{"compound": "monoclinic Mg2AlIn", "space_group": "P2/m", "system": "neutral native Al interstitial, 32 atoms per supercell", "method": "PBEsol", "maximum displacement of a host atom from its unrelaxed position [Å]": 0.827}
{"compound": "cubic Sn3Si5", "space_group": "P-43m", "system": "neutral Li interstitial, 32 atoms per supercell", "method": "r2SCAN", "maximum displacement of a host atom from its unrelaxed position [Å]": 0.042}
{"compound": "Sb4Se3Te3", "space_group": "P-1", "system": "neutral Sb interstitial, 30-atom cell", "method": "PBE+D3(BJ)", "maximum displacement of a host atom from its unrelaxed position [Å]": 1.214}
{"compound": "tetragonal PdAs2", "space_group": "I4/mmm", "system": "neutral native As interstitial, 27 atoms per supercell", "method": "PBE+D3(BJ)", "maximum displacement of a host atom from its unrelaxed position [Å]": 1.901}
{"compound": "rhombohedral Ca2Pt3O8", "space_group": "R-3m", "system": "neutral Cu interstitial, 26 atoms per supercell", "method": "PBE", "maximum displacement of a host atom from its unrelaxed position [Å]": 0.135}
{"compound": "orthorhombic ZrTi3N4", "space_group": "Cmmm", "system": "neutral native N interstitial, 32 atoms per supercell", "method": "PBE", "maximum displacement of a host atom from its unrelaxed position [Å]": 0.653}
{"compound": "anatase-type IrO2", "system": "neutral H interstitial, 30 atoms per supercell", "method": "r2SCAN", "maximum displacement of a host atom from its unrelaxed position [Å]": 0.311}
{"compound": "trigonal BaI2", "space_group": "P31m", "system": "neutral native Ba interstitial, 27 atoms per supercell", "method": "PBE", "maximum displacement of a host atom from its unrelaxed position [Å]": 1.487}
{"compound": "trigonal MgHgSe2", "space_group": "P3m1", "system": "neutral native Mg interstitial, 36 atoms per supercell", "method": "LDA", "maximum displacement of a host atom from its unrelaxed position [Å]": 3.216}
{"compound": "rhombohedral GaAl4Sb5", "space_group": "R3m", "system": "neutral native Ga interstitial, 40 atoms per supercell", "method": "PBEsol", "maximum displacement of a host atom from its unrelaxed position [Å]": 0.113}
{"compound": "monoclinic Al2Cu", "space_group": "C2/m", "system": "neutral C interstitial, 36 atoms per supercell", "method": "PBE", "maximum displacement of a host atom from its unrelaxed position [Å]": 0.202}
{"compound": "trigonal Al5BN4P2", "space_group": "P3m1", "system": "neutral native B interstitial, 36 atoms per supercell", "method": "LDA", "maximum displacement of a host atom from its unrelaxed position [Å]": 0.123}
{"compound": "Si7C", "space_group": "P-43m", "system": "neutral Si vacancy (next to 1 C), 32-atom cell", "method": "PBE", "maximum displacement of a host atom from its unrelaxed position [Å]": 0.412}
{"compound": "tetragonal LiPt6Zn", "space_group": "P4/mmm", "system": "neutral B interstitial, 32 atoms per supercell", "method": "PBEsol", "maximum displacement of a host atom from its unrelaxed position [Å]": 0.248}
{"compound": "trigonal TaWMoP3", "space_group": "P3m1", "system": "neutral O interstitial, 24 atoms per supercell", "method": "LDA", "maximum displacement of a host atom from its unrelaxed position [Å]": 0.629}
{"compound": "rhombohedral ScSbSeTe2", "space_group": "R3m", "system": "neutral native Te interstitial, 35 atoms per supercell", "method": "PBE+D3(BJ)", "maximum displacement of a host atom from its unrelaxed position [Å]": 1.383}